Computed values

r2SCAN+U run on ZnCrF5 [C2/c], (110) surface finished: specific surface energy = 0.92 J/m2
DFT (r2SCAN) run on GaTi2Si3 (130) surface [C2, no. 5] finished: specific surface energy = 1.58 J/m2
DFT (r2SCAN) run on ZnPtSr (100) surface [Pnma, no. 62] finished: specific surface energy = 0.86 J/m2
DFT (r2SCAN) run on W3Al2Si4 [C2], (13-1) surface finished: specific surface energy = 2.20 J/m2
DFT (r2SCAN) run on InBiTe (0001) surface [P-3m1, no. 164] finished: specific surface energy = 0.05 J/m2
r2SCAN+rVV10 run on SnFe5 (0001) surface [P-3m1, no. 164] finished: specific surface energy = 1.93 J/m2
DFT (r2SCAN) run on Y5Si3C [P63/mcm], (0001) surface finished: specific surface energy = 1.07 J/m2
DFT (r2SCAN) run on MoTiAs2 (102) surface [Pmc21, no. 26] finished: specific surface energy = 1.48 J/m2
DFT (r2SCAN) run on Zr9Hf3O4 (11-23) surface [R32, no. 155] finished: specific surface energy = 1.93 J/m2
DFT (r2SCAN) run on CuPtBa6 (0001) surface [R-3, no. 148] finished: specific surface energy = 0.39 J/m2
DFT (r2SCAN) run on Cr3Si-type HgTi3 (211) surface finished: specific surface energy = 1.94 J/m2
DFT (r2SCAN) run on RhTc8 (211) surface [I4/mmm, no. 139] finished: specific surface energy = 2.70 J/m2
r2SCAN+rVV10 run on In3IrSc4 (104) surface [P4/mmm, no. 123] finished: specific surface energy = 1.35 J/m2
DFT (r2SCAN) run on AgGdTe2 (101) surface [P-421m, no. 113] finished: specific surface energy = 0.45 J/m2
DFT (r2SCAN) run on PbCdGeAsP (110) surface [P1, no. 1] finished: specific surface energy = 0.45 J/m2
DFT (r2SCAN) run on Sn2BeMgP4 (001) surface [I-4, no. 82] (remark: may be polar) finished: specific surface energy = 0.96 J/m2
r2SCAN+rVV10 run on antimony pentachloride (10-12) surface [P63/mmc, no. 194] finished: specific surface energy = 0.10 J/m2
DFT (r2SCAN) run on In4Au3Sr2 (11-21) surface [P-62m, no. 189] finished: specific surface energy = 0.79 J/m2
DFT (r2SCAN) run on apatite-type strontium chlorovanadate (10-11) surface finished: specific surface energy = 0.70 J/m2
DFT (r2SCAN) run on Sc3PtCu2 [P-3m1], (0001) surface finished: specific surface energy = 1.42 J/m2
DFT (r2SCAN) run on Pd6Na2P (110) surface [Fm-3m, no. 225] finished: specific surface energy = 1.33 J/m2
DFT (r2SCAN) run on AgRuO4 [I41/a], (103) surface finished: specific surface energy = 0.42 J/m2
r2SCAN+rVV10 run on In3AsS3 (20-1) surface [Cm, no. 8] (remark: may be polar) finished: specific surface energy = 0.60 J/m2
DFT (r2SCAN) run on Bi2Sr2O2Te3 (20-1) surface [C2/m, no. 12] finished: specific surface energy = 0.18 J/m2
DFT (r2SCAN) run on Ti3CdN2 (0001) surface [P63/mmc, no. 194] finished: specific surface energy = 1.64 J/m2
r2SCAN+rVV10 run on GaHo3S6 (221) surface [Cmc21, no. 36] finished: specific surface energy = 0.76 J/m2
DFT-PBEsol run on Ga4Te (211) surface [I4/m, no. 87] finished: specific surface energy = 0.23 J/m2
DFT (r2SCAN) run on antifluorite Rb2S [Fm-3m], (331) surface finished: specific surface energy = 0.24 J/m2
DFT (r2SCAN) run on In2CuCa (170) surface [Cmcm, no. 63] finished: specific surface energy = 0.78 J/m2
DFT (r2SCAN) run on AlZnGd3S7 (21-31) surface [P63, no. 173] finished: specific surface energy = 0.72 J/m2
r2SCAN+rVV10 run on Nb3Bi7Ba10O30 (211) surface [P-1, no. 2] finished: specific surface energy = 0.74 J/m2
DFT (r2SCAN) run on HoPt4 [Imma], (121) surface finished: specific surface energy = 1.73 J/m2